First-principles data

Be2Hg2STe3 [Pmm2], -1% biaxial strain in the (001) plane
functional: vdW-DF2
remark: without LO-TO splitting
highest phonon wavenumber at q = 0 (without LO–TO splitting): 447 cm-1

In<sub>2</sub>AlP<sub>2</sub>Bi [P-3m1, no. 164]
functional: HSE06 hybrid DFT
average DOS within approximately ±0.2 eV of the Fermi level: 0.286 states/eV per atom

Cu<sub>3</sub>HgS<sub>3</sub>Te [R3m, no. 160]
functional: SevenNet-l3i5 (machine-learned potential)
volume: 20.9 Å³ per atom

TiV2Co6Sn3 [Immm], at 16 GPa
functional: DFT (PBEsol)
net magnetization: 0.60 μB per atom

LaPt [Cmcm]
functional: HISS
calculated band gap: 0.00 eV
measured: band gap = 0 eV (a metal, no gap)

Cr<sub>3</sub>V [Fm-3m, no. 225]
functional: LAK
ΔH<sub>f</sub>: 0.38 eV atom⁻¹

Al5P2As2Bi [R3m]
functional: PET-OMat-S (machine-learned potential)
elastic stiffness coefficient c<sub>44</sub>: 32.42 GPa
ν<sub>VRH</sub>: 0.270
v<sub>L</sub> (polycrystal): 5.326 km/s
speed of sound (shear waves, polycrystal): 2.988 km/s
Debye characteristic temperature from elastic data: 343.1 K

PdSe<sub>2</sub>F [C222<sub>1</sub>, no. 20]
functional: HISS
average DOS within approximately ±0.2 eV of the Fermi level: 0.285 states/eV per atom

ZrSi2 [Cmcm], -3% uniaxial strain along [100]
functional: HSE06 hybrid DFT
calculated band gap: 0.00 eV
measured: unstrained ZrSi2 (Cmcm): band gap = 0 eV (metallic, no gap)

ScInN<sub>2</sub> [I-42d, no. 122], at the lattice parameters of InGaN<sub>2</sub>
functional: DD-RSH-CAM
calculated band gap: 3.59 eV

BSi2P [I-42d]
functional: r2SCAN meta-GGA
ΔH<sub>f</sub>: -0.20 eV atom⁻¹

MoZn<sub>3</sub>O<sub>6</sub> [R3, no. 146], +2% equibiaxial strain in (0001), other strain components zero
functional: r2SCAN meta-GGA
total (electronic + ionic) dielectric constant: 24.2

In2GaAlP4 [Pm], -2% uniaxial strain along [010]
functional: r2SCAN meta-GGA
volume: 22.8 Å³ per atom

Pt<sub>3</sub>V [Pm-3m, no. 221], uniaxial strain ε = -1% along [111]
functional: HSE06 hybrid DFT
calculated band gap: 0.00 eV

HfCdO<sub>3</sub> [Cmcm, no. 63]
functional: MACE-MPA-0 (machine-learned potential)
lowest Γ-point phonon frequency excluding acoustic modes (imaginary reported as negative): 49.82 cm-1

stannite SnMnCu<sub>2</sub>Se<sub>4</sub> [I-42m, no. 121]
functional: CHGNet 0.3.0 (machine-learned potential)
remark: without LO-TO splitting
highest phonon wavenumber at q = 0 (without LO–TO splitting): 192 cm-1